Crystal, Symmetry, Case, Theory, Result, lab value
Hf2AsO2Br, P21, -, PBE, Br–neighbour distance averaged over the 3 closest atoms 2.827 Å, -
CoMoTa2(110), Fm-3m, 4.5 Å film, PBE, DOS near EF (about ±0.2 eV) 1.318 states/eV per atom; maximum spin magnetic moment on a single atom 0.001 μB, -
Cu4IBr3, P-43m, "point defect Vac_Br×, 32-atom cell", LDA, theoretical largest spacing between adjacent energy levels near the Fermi level 1.439 eV; theoretical energy of the lowest unoccupied state relative to the highest occupied state 0.000 eV, -
rhombohedral Bi(0001), R-3m, 7.8 Å film, PBE+D3(BJ), E_vac − EF 4.15 eV, Bi (R-3m): work function 4.23 eV (photoelectric)
L1₁-ordered CuPt, -, "point defect Vac_Pt×, 32-atom cell", PBEsol, DOS near EF (about ±0.4 eV) 0.557 states/eV per atom, -
Al2InN3, Cm, "point defect C_N (site 2 of 6), 1 in 18", PBEsol, theoretical largest spacing between adjacent energy levels near the Fermi level 0.932 eV, -
SnZrS4, P2/m, "atomically thin sheet, 1 layer", PBE+D3(BJ), ΔHf -0.97 eV per atom, -
Sn3Si2CGe4(100), Imm2, 6.0 Å film, PBEsol, DOS near EF (about ±0.2 eV) 0.245 states/eV per atom, -
Cs2InAlBr2Cl4, I4/mmm, -, SevenNet-0+D3(BJ) (machine-learned potential), frequency of the highest optical mode at Γ in the computed cell 357.5 1/cm, -
MoCo2B4, -, "(001) film, about 12 Å thick, with Fe for the outermost Co", PBEsol, theoretical VBM–CBM gap 0.00 eV, -
SnF4, I4/mmm, "atomically thin sheet, 2 layers", r2SCAN+rVV10, ionization energy 11.32 eV, -
Si2CGe, P63mc, "point defect Ga_Si (3-fold site), 25% Ga", RPBE, DOS near EF (about ±0.4 eV) 0.156 states/eV per atom, -